Computed values

| formula | symmetry | functional | cell volume per atom [Å3/atom] |
|---|---|---|---|
| monoclinic O13 Si4 V2 | C2, monoclinic | r²SCAN+U | 15 |
| rhombohedral Sb9 Te4 | R-3m, rhombohedral | optB88-vdW | 32 |
| Ba4IrO7 | P-1 | r²SCAN | 18 |
| orthorhombic Al1 Ga2 In1 O6 | Pna2$_{1}$, orthorhombic | r²SCAN+rVV10 | 11 |
| tetragonal Co2 Zn1 | P4$_{3}$2$_{1}$2, tetragonal | r²SCAN | 12 |
| Mg5Pt6In | P4/mmm | PBEsol | 16 |
| monoclinic Ca1 S2 Sn1 | P2$_{1}$/m, monoclinic | HSE06+D3 | 23 |
| tetragonal Co1 Ga5 Ti1 | P4/mmm, tetragonal | BEEF-vdW | 16 |